DFT results

hexagonal Zr$_{2}$NiSb$_{2}$ (zirconium nickel antimonide) (P6$_{3}$/mmc)
functional: r²SCAN
unscreened free-carrier plasma energy ħω_p: 2.13 eV
lowest bare plasma energy over all polarisations: 1.87 eV
lowest plasmon excitation energy: 17.17 eV
solar absorptance of an opaque sample: 48 %
visible light transmission (VLT) through a 10 nm film: 25 %
spectral width of the hyperbolic regime: 0.00 eV

trigonal RbMnNpO$_{6}$ (rubidium manganese neptunium oxide) (P312)
functional: r2SCAN+U
enthalpy of formation: -2.20 eV/atom